Simulation summary

wurtzite GaN [P63mc], F on N's site next to Li on Ga's site, charge +1, spin 1/2, about Cs symmetry, nucleus: Ga with 4 N at 1.92 to 1.96 Å, 1.95 Å from the atom with the most spin, mean of 2 alike; HSE06 (remark: the isotropic part lacks core polarization); ⁶⁹Ga A-tensor eigenvalue of least magnitude -91.7 MHz; middle principal value of A(⁶⁹Ga) by magnitude -93.4 MHz; principal value of A(⁶⁹Ga) with the greatest magnitude -93.7 MHz
monoclinic gallium oxide, (Ca_Ga + Fe_Ga) complex, charge -1, spin 5/2, on the Ga site with 6 O at a mean 2.00 Å and the Ga site with 6 O at a mean 2.00 Å, about C1 symmetry, nucleus: Ga with 4 O at 1.80 to 1.86 Å, 3.33 Å from the atom with the most spin; HSE06 (remark: the isotropic part lacks core polarization); ⁶⁹Ga A-tensor eigenvalue of least magnitude 11.1 MHz; middle principal value of A(⁶⁹Ga) by magnitude 11.7 MHz; principal value of A(⁶⁹Ga) with the greatest magnitude 14.9 MHz